Relaxed structures from a DFT study of N on S's site at the perfect screw dislocation in ZnS (F-43m)

They can include metastable forms and reference structures, such as a clean host or a free molecule. Learned potentials proposed many of the starting structures, and made any amorphous part.

The defect in the dipole's cell (NS287Zn288, charge +1), relaxed in r2SCAN:
576
Lattice="20.1315 -18.6379 1.9058 19.5898 18.6379 -1.9058 0 0 15.2456" pbc="T T T"
Zn 13.961 9.598 -0.756
S 13.971 11.946 -0.774
Zn 27.179 9.741 -0.727
Zn 24.968 6.637 -0.602
S 18.357 8.909 -0.566
S 24.974 8.967 -0.586
S 22.774 5.845 -0.512
Zn 18.357 6.574 -0.53
Zn 20.555 9.704 -0.518
Zn 16.151 12.792 -0.486
S 20.544 12.036 -0.427
Zn 22.74 12.834 -0.442
S 16.008 15.108 -0.216
S 22.689 15.161 -0.222
Zn 18.221 15.898 -0.159
S 1.891 -0.385 0.146
S 35.104 -0.49 0.209
Zn 4.07 0.425 0.204
Zn 37.258 0.357 0.184
Zn 25.177 -2.685 0.284
S 29.621 -3.338 0.434
Zn 11.918 -2.745 0.398
S 8.473 -0.35 0.402
S 4.037 2.749 0.436
Zn 31.69 -2.154 0.459
Zn 6.225 3.537 0.612
Zn 29.66 -5.687 0.671
Zn 32.735 3.407 0.678
S 6.224 5.867 0.66
S 32.707 5.742 0.803
Zn 8.429 6.609 0.877
Zn 10.595 9.712 0.915
Zn 9.791 -5.765 1.128
S 30.582 2.476 1.075
S 10.658 2.683 1.062
S 12.849 5.79 1.111
Zn 28.291 6.604 1.058
S 28.287 8.936 1.147
Zn 10.638 0.354 1.158
S 15.05 8.893 1.195
S 7.588 -6.562 1.31
Zn 12.865 3.447 1.268
S 26.083 5.858 1.288
Zn 15.054 6.551 1.269
Zn 17.255 9.669 1.335
Zn 23.864 9.736 1.331
S 9.805 -3.433 1.358
S 17.286 2.681 1.449
Zn 26.071 3.536 1.38
S 19.47 5.813 1.385
Zn 21.664 6.609 1.393
S 21.667 8.94 1.381
S 17.245 12.004 1.405
S 23.859 12.067 1.442
S 23.891 2.739 1.513
Zn 19.476 3.481 1.51
Zn 19.443 12.803 1.49
Zn 5.287 -2.665 1.627
S 15.131 -0.458 1.571
Zn 17.315 0.35 1.665
Zn 23.928 0.414 1.742
S 19.372 15.126 1.706
Zn 21.564 15.933 1.709
S 21.751 -0.389 1.765
S 28.446 -0.362 1.82
Zn 30.682 0.209 1.83
N 32.241 -0.983 2.027
S 19.663 -3.514 2.062
Zn 15.252 -2.765 2.074
Zn 21.846 -2.712 2.085
S 5.174 -0.359 2.094
S 38.316 -0.416 2.094
Zn 33.873 0.214 2.122
Zn 0.782 0.388 2.073
S 26.316 -3.454 2.234
Zn 19.76 -15.153 2.315
S 17.511 -6.643 2.346
Zn 19.7 -5.842 2.286
S 13.081 -3.561 2.309
Zn 7.344 0.45 2.31
S 17.568 -15.961 2.364
S 19.744 -12.824 2.426
Zn 21.94 -12.028 2.437
S 21.939 -9.695 2.421
Zn 17.515 -8.973 2.445
S 24.135 -6.571 2.355
Zn 28.514 -2.681 2.361
Zn 15.321 -12.1 2.534
Zn 24.134 -8.905 2.486
Zn 26.331 -5.79 2.46
S 33.824 2.58 2.526
S 7.339 2.77 2.529
S 15.318 -9.768 2.58
Zn 13.101 -5.875 2.551
S 28.543 -9.684 2.667
S 30.706 -6.54 2.685
Zn 31.606 6.58 2.726
S 9.542 5.825 2.812
Zn 10.899 -8.924 2.869
Zn 9.542 3.484 2.922
Zn 29.368 3.498 2.868
S 29.395 5.82 2.942
S 11.731 8.943 2.851
S 10.899 -6.591 2.986
Zn 32.928 -6.333 3.013
S 32.583 -2.422 3.044
Zn 11.744 6.59 2.985
Zn 13.942 9.674 3.083
Zn 27.181 9.745 3.074
S 13.917 12.057 3.065
Zn 6.471 -5.785 3.244
S 11.811 -0.519 3.213
S 13.972 2.655 3.205
S 16.165 5.783 3.188
Zn 24.97 6.639 3.201
S 18.363 8.909 3.243
S 24.977 8.968 3.222
S 27.181 2.765 3.287
Zn 16.169 3.445 3.331
S 22.777 5.843 3.298
Zn 18.362 6.574 3.282
Zn 20.561 9.702 3.291
Zn 16.144 12.842 3.274
Zn 8.591 -2.62 3.414
Zn 13.986 0.311 3.427
S 20.591 2.713 3.431
Zn 22.776 3.514 3.41
S 20.551 12.033 3.382
Zn 22.746 12.831 3.367
S 6.421 -3.45 3.481
Zn 34.972 -2.533 3.522
S 16.006 15.163 3.455
S 18.442 -0.421 3.601
Zn 20.623 0.385 3.643
Zn 27.136 0.463 3.574
S 22.696 15.159 3.578
Zn 18.23 15.917 3.606
S 25.001 -0.378 3.685
Zn 18.545 -2.74 3.944
S 16.367 -3.546 3.998
S 22.965 -3.486 4.021
S 1.886 -0.387 3.958
Zn 4.066 0.424 4.016
Zn 37.227 0.417 4.019
Zn 25.151 -2.695 4.087
S 35.014 -0.278 4.101
S 20.871 -15.922 4.205
S 20.814 -6.609 4.204
Zn 16.403 -5.869 4.246
Zn 23.005 -5.816 4.238
Zn 11.92 -2.744 4.208
S 8.477 -0.349 4.211
S 4.035 2.748 4.248
Zn 16.431 -15.214 4.292
Zn 23.061 -15.121 4.251
S 23.052 -12.79 4.344
Zn 18.624 -12.071 4.337
S 18.626 -9.737 4.347
Zn 20.821 -8.94 4.319
S 16.425 -12.875 4.422
S 25.248 -9.669 4.409
S 14.213 -6.655 4.445
S 27.45 -6.554 4.402
S 29.642 -3.407 4.39
Zn 6.224 3.534 4.424
Zn 25.247 -12.004 4.459
Zn 14.214 -8.98 4.497
Zn 32.769 3.464 4.464
S 6.225 5.864 4.472
Zn 27.446 -8.896 4.556
Zn 29.638 -5.744 4.605
S 32.712 5.795 4.607
S 12.006 -9.727 4.744
Zn 8.43 6.608 4.691
Zn 10.623 9.713 4.743
S 30.479 2.866 4.812
Zn 9.793 -5.763 4.936
S 10.66 2.685 4.872
S 12.851 5.793 4.916
Zn 28.279 6.635 4.872
Zn 10.642 0.355 4.967
S 15.054 8.903 4.985
S 28.285 8.963 4.959
S 7.59 -6.559 5.117
Zn 12.868 3.45 5.076
S 26.079 5.874 5.102
Zn 15.054 6.561 5.069
Zn 17.254 9.694 5.131
Zn 23.868 9.736 5.143
S 9.807 -3.431 5.167
Zn 31.691 -2.422 5.21
Zn 26.058 3.555 5.196
S 19.475 5.812 5.196
Zn 21.669 6.608 5.205
S 21.671 8.94 5.193
S 17.23 12.03 5.178
S 17.289 2.681 5.259
S 23.883 2.744 5.328
Zn 19.479 3.479 5.324
S 23.862 12.067 5.253
Zn 19.435 12.809 5.288
Zn 5.293 -2.667 5.433
S 15.132 -0.457 5.382
Zn 30.091 0.755 5.374
S 28.158 -0.363 5.543
Zn 17.317 0.35 5.477
S 19.378 15.135 5.479
Zn 21.573 15.933 5.505
S 21.723 -0.392 5.581
Zn 23.891 0.421 5.567
S 19.656 -3.515 5.872
Zn 15.254 -2.763 5.885
Zn 21.838 -2.713 5.896
S 5.177 -0.362 5.9
S 38.306 -0.407 5.892
Zn 0.775 0.391 5.883
Zn 19.777 -15.134 6.124
Zn 19.7 -5.841 6.096
S 13.083 -3.556 6.12
S 26.256 -3.462 6.056
Zn 7.346 0.447 6.118
Zn 33.866 0.41 6.063
S 17.581 -15.908 6.18
S 19.749 -12.809 6.236
Zn 21.946 -12.024 6.247
S 21.937 -9.694 6.232
S 17.511 -6.637 6.156
S 24.12 -6.577 6.168
Zn 28.433 -2.684 6.194
Zn 15.332 -12.075 6.342
Zn 17.522 -8.965 6.255
Zn 24.132 -8.91 6.299
Zn 26.314 -5.8 6.279
S 7.338 2.765 6.34
S 15.324 -9.748 6.39
Zn 13.104 -5.87 6.362
S 31.667 -0.392 6.408
S 33.84 2.719 6.357
S 28.556 -9.69 6.481
S 30.747 -6.582 6.516
Zn 31.617 6.606 6.549
S 9.541 5.815 6.624
Zn 10.902 -8.912 6.68
Zn 9.541 3.477 6.733
S 11.737 8.914 6.667
S 10.901 -6.58 6.798
Zn 29.327 3.626 6.786
S 29.384 5.915 6.786
Zn 11.745 6.574 6.798
S 13.945 12.002 6.844
Zn 32.919 -5.801 6.881
Zn 13.939 9.669 6.873
Zn 27.182 9.751 6.897
S 32.907 -3.475 6.979
S 11.813 -0.518 7.025
S 13.974 2.656 7.014
S 16.165 5.785 6.99
Zn 24.972 6.646 7.024
S 18.358 8.917 7.042
S 24.978 8.974 7.039
Zn 6.474 -5.786 7.055
S 27.166 2.793 7.109
Zn 16.171 3.447 7.141
S 22.78 5.847 7.114
Zn 18.361 6.58 7.088
Zn 20.558 9.706 7.099
Zn 16.14 12.784 7.1
Zn 8.594 -2.622 7.225
Zn 13.989 0.312 7.24
S 20.592 2.716 7.248
Zn 22.777 3.519 7.232
S 20.544 12.038 7.184
Zn 22.743 12.831 7.176
S 6.424 -3.45 7.291
Zn 35.101 -2.73 7.338
S 16.118 15.106 7.297
S 18.438 -0.419 7.417
Zn 27.082 0.483 7.433
S 22.696 15.16 7.385
Zn 18.302 15.906 7.419
S 24.957 -0.369 7.515
Zn 20.617 0.388 7.468
S 16.365 -3.542 7.81
S 22.946 -3.486 7.836
Zn 18.543 -2.738 7.756
S 1.895 -0.388 7.758
Zn 4.073 0.422 7.822
Zn 37.189 0.362 7.828
Zn 25.125 -2.684 7.917
S 34.995 -0.438 7.89
S 20.869 -15.92 8.017
S 20.81 -6.606 8.017
Zn 11.922 -2.742 8.021
S 8.477 -0.35 8.021
Zn 16.466 -15.158 8.112
Zn 23.06 -15.122 8.065
Zn 20.826 -8.935 8.132
Zn 16.406 -5.864 8.059
Zn 22.999 -5.814 8.053
S 4.035 2.746 8.06
S 16.439 -12.833 8.237
S 23.05 -12.792 8.156
Zn 18.64 -12.053 8.151
S 18.631 -9.724 8.16
S 25.247 -9.673 8.22
S 27.443 -6.564 8.212
S 29.648 -3.429 8.164
Zn 6.224 3.532 8.235
Zn 25.247 -12.007 8.271
Zn 14.221 -8.968 8.311
S 14.215 -6.645 8.258
Zn 32.732 3.487 8.305
S 6.223 5.861 8.284
Zn 27.448 -8.904 8.363
Zn 29.639 -5.774 8.385
S 32.711 5.811 8.431
Zn 8.43 6.601 8.501
Zn 10.625 9.699 8.546
S 12.011 -9.704 8.559
Zn 30.407 0.468 8.636
S 30.499 2.758 8.584
S 10.658 2.68 8.684
S 12.851 5.782 8.73
Zn 28.275 6.658 8.737
Zn 9.794 -5.76 8.751
Zn 10.641 0.352 8.779
S 15.053 8.885 8.788
S 28.285 8.979 8.79
S 7.59 -6.553 8.934
Zn 31.796 -2.69 8.943
Zn 12.867 3.442 8.888
S 26.078 5.884 8.928
Zn 15.053 6.55 8.877
Zn 17.251 9.673 8.945
S 9.808 -3.429 8.981
Zn 26.06 3.564 9.031
S 19.473 5.817 9.006
Zn 21.669 6.612 9.021
S 21.666 8.945 9.005
Zn 23.866 9.737 8.961
S 17.244 12.005 9.005
S 17.291 2.683 9.071
Zn 19.482 3.484 9.14
S 23.855 12.07 9.068
Zn 19.439 12.801 9.103
Zn 5.295 -2.67 9.243
S 15.135 -0.454 9.198
S 23.885 2.751 9.152
S 28.294 -0.342 9.267
Zn 17.321 0.351 9.296
S 19.406 15.128 9.309
Zn 21.591 15.935 9.323
S 21.72 -0.388 9.406
Zn 23.886 0.429 9.411
S 19.648 -3.514 9.687
Zn 15.256 -2.761 9.699
Zn 21.827 -2.71 9.712
S 5.179 -0.363 9.71
S 38.336 -0.418 9.682
Zn 0.795 0.394 9.684
Zn 19.76 -15.154 9.937
Zn 19.699 -5.84 9.911
S 13.085 -3.554 9.934
S 26.275 -3.455 9.852
Zn 33.858 0.314 9.852
Zn 7.348 0.445 9.929
S 17.563 -15.95 9.989
S 19.744 -12.824 10.048
S 21.936 -9.698 10.044
S 17.511 -6.635 9.97
S 24.121 -6.576 9.978
Zn 28.456 -2.65 9.956
Zn 21.94 -12.03 10.059
Zn 17.523 -8.962 10.07
Zn 24.131 -8.91 10.109
Zn 26.315 -5.794 10.085
S 31.711 -0.56 10.131
S 33.835 2.649 10.149
Zn 15.333 -12.069 10.163
S 15.325 -9.743 10.205
Zn 13.107 -5.868 10.177
S 7.338 2.764 10.152
S 28.555 -9.699 10.291
S 30.764 -6.602 10.309
S 9.538 5.812 10.437
Zn 31.61 6.593 10.374
Zn 10.906 -8.908 10.501
Zn 9.54 3.474 10.545
S 11.734 8.906 10.482
S 10.903 -6.577 10.613
Zn 29.387 3.513 10.567
S 29.402 5.834 10.595
Zn 11.743 6.568 10.609
Zn 32.981 -5.915 10.665
Zn 13.947 9.632 10.683
Zn 27.182 9.744 10.73
S 13.96 11.956 10.68
S 33.019 -3.602 10.758
S 11.809 -0.519 10.837
S 13.971 2.653 10.828
S 16.164 5.778 10.801
Zn 6.47 -5.788 10.873
S 27.196 2.771 10.914
S 22.779 5.848 10.931
Zn 18.357 6.578 10.901
Zn 24.974 6.642 10.851
S 18.355 8.914 10.863
S 24.976 8.971 10.857
Zn 20.553 9.708 10.913
Zn 16.146 12.762 10.918
Zn 8.588 -2.624 11.041
Zn 16.168 3.442 10.951
S 20.538 12.04 11.008
Zn 22.736 12.835 10.993
S 6.416 -3.452 11.109
Zn 35.172 -2.77 11.146
Zn 13.984 0.31 11.052
S 20.599 2.718 11.066
Zn 22.787 3.518 11.059
S 16.141 15.081 11.133
S 18.449 -0.415 11.239
Zn 27.186 0.457 11.179
S 22.685 15.163 11.216
Zn 18.313 15.901 11.241
S 25.028 -0.364 11.314
Zn 20.634 0.39 11.301
S 16.368 -3.542 11.625
S 22.95 -3.484 11.642
Zn 18.547 -2.735 11.576
S 35.076 -0.471 11.649
S 1.903 -0.385 11.567
Zn 4.079 0.426 11.633
Zn 37.244 0.359 11.618
Zn 25.129 -2.683 11.706
S 20.87 -15.92 11.828
S 20.811 -6.607 11.828
Zn 11.919 -2.744 11.833
S 8.474 -0.352 11.836
Zn 16.447 -15.189 11.919
Zn 23.06 -15.121 11.875
Zn 20.824 -8.938 11.943
Zn 16.405 -5.864 11.873
Zn 23.002 -5.813 11.863
S 29.674 -3.443 11.927
S 4.036 2.749 11.871
S 16.435 -12.858 12.047
S 23.049 -12.791 11.968
Zn 18.634 -12.064 11.962
S 18.629 -9.732 11.972
S 25.244 -9.675 12.031
S 27.442 -6.569 12.014
Zn 6.225 3.534 12.046
Zn 25.245 -12.007 12.08
Zn 14.218 -8.973 12.127
S 14.215 -6.649 12.072
Zn 29.638 -5.775 12.15
Zn 32.751 3.435 12.104
S 6.222 5.863 12.095
Zn 27.446 -8.907 12.166
S 32.715 5.769 12.239
Zn 30.465 0.351 12.344
Zn 8.427 6.603 12.312
S 12.009 -9.716 12.376
S 30.538 2.657 12.396
Zn 10.616 9.695 12.352
S 10.656 2.68 12.497
S 12.848 5.783 12.546
Zn 9.792 -5.763 12.566
Zn 31.909 -2.811 12.615
Zn 10.638 0.351 12.592
Zn 28.307 6.585 12.551
S 15.063 8.866 12.604
S 28.292 8.925 12.603
Zn 12.864 3.442 12.701
S 26.092 5.855 12.742
Zn 15.057 6.532 12.692
S 7.588 -6.559 12.752
S 9.805 -3.432 12.794
Zn 26.103 3.53 12.844
S 19.467 5.816 12.818
Zn 21.661 6.614 12.83
S 21.662 8.945 12.816
Zn 17.254 9.675 12.768
Zn 23.859 9.739 12.771
S 17.234 12.009 12.845
S 17.284 2.684 12.884
Zn 19.474 3.484 12.948
S 23.854 12.07 12.879
Zn 19.431 12.806 12.926
S 15.13 -0.457 13.009
S 23.915 2.74 12.968
Zn 5.286 -2.668 13.063
S 28.347 -0.36 13.069
Zn 17.313 0.352 13.106
S 21.78 -0.382 13.224
Zn 23.972 0.415 13.232
S 19.365 15.131 13.162
Zn 21.56 15.933 13.153
S 19.666 -3.51 13.501
Zn 15.252 -2.764 13.512
Zn 21.85 -2.706 13.529
S 5.174 -0.36 13.527
S 38.355 -0.42 13.495
Zn 0.808 0.397 13.495
S 26.263 -3.463 13.64
Zn 33.978 0.276 13.6
Zn 19.76 -15.153 13.748
Zn 19.703 -5.838 13.723
S 13.081 -3.56 13.746
Zn 28.438 -2.664 13.696
S 31.881 -0.722 13.727
Zn 7.344 0.447 13.744
S 17.567 -15.957 13.797
S 17.514 -6.638 13.782
S 24.124 -6.576 13.788
S 19.744 -12.824 13.86
Zn 21.939 -12.029 13.871
S 21.936 -9.697 13.856
Zn 17.521 -8.968 13.881
Zn 24.131 -8.909 13.919
Zn 26.32 -5.795 13.887
Zn 15.329 -12.087 13.972
S 15.324 -9.758 14.016
Zn 13.102 -5.875 13.99
S 33.841 2.609 13.963
S 7.338 2.766 13.964
S 28.549 -9.697 14.102
S 30.742 -6.603 14.105
S 9.538 5.817 14.248
Zn 31.607 6.56 14.176
Zn 10.899 -8.924 14.315
S 11.73 8.922 14.298
S 10.899 -6.59 14.425
Zn 29.459 3.366 14.408
Zn 9.54 3.478 14.357
S 29.426 5.728 14.415
Zn 11.741 6.575 14.423
Zn 32.947 -5.949 14.461
S 33.027 -3.662 14.571
S 11.808 -0.52 14.649
S 13.97 2.654 14.641
S 16.16 5.782 14.626
Zn 6.467 -5.784 14.684
S 27.236 2.737 14.747
Zn 16.166 3.445 14.767
Zn 22.779 3.517 14.848
S 6.417 -3.449 14.921
Zn 8.589 -2.622 14.852
Zn 13.982 0.31 14.864
S 20.592 2.716 14.867
Zn 35.152 -2.794 14.956
S 18.446 -0.419 15.039
Zn 27.339 0.43 15.036
Zn 20.628 0.387 15.086
S 25.136 -0.362 15.154
S 16.368 -3.547 15.434
Zn 18.546 -2.739 15.382
S 22.984 -3.475 15.46
S 20.873 -15.917 15.64
S 20.819 -6.604 15.64
Zn 16.443 -15.203 15.73
Zn 23.062 -15.116 15.686
Zn 16.402 -5.871 15.683
Zn 23.011 -5.807 15.674
S 23.053 -12.786 15.779
Zn 18.63 -12.067 15.773
S 18.629 -9.735 15.783
S 25.253 -9.662 15.842
Zn 20.824 -8.936 15.755
S 27.468 -6.533 15.825
S 16.433 -12.869 15.858
Zn 25.249 -11.997 15.892
Zn 14.212 -8.988 15.935
S 14.212 -6.661 15.882
Zn 27.452 -8.879 15.972
S 12.006 -9.744 16.185
